[HISS] low-density amorphous InGaZnO₄ (mass density 5.24 g/cm³) containing an O_i defect, peroxide when q = 0, with d(O–In) = 2.14, 2.15 Å for one O, d(O–Zn) = 2.04 Å and d(O–In) = 2.28 Å for the other (remark: a learned potential made the glass; not checked against measurements, and a related check on crystals missed; a single hole may be bound too weakly; one site in one model; includes a lasting rearrangement of the glass): E_CBM - E(−1/−2) = 2.21 eV, E(−1/−2) - E_VBM = 1.15 eV
[r2SCAN+rVV10//rev-vdW-DF2] H-transfer step from adsorbed Ru(CH₂CHCH₂)₂ to the Ru(0001) surface, Ru(CH₂CHCH₂)₂* → Ru(CH₂CHCH₂)(CH₂CHCH)* + H* (remark: the same calculation in rev-vdW-DF2 missed its lab check; the barrier may be far too high, as the path may not begin at the reactant's lowest pose): activation energy from the adsorbed reactant = 0.52 eV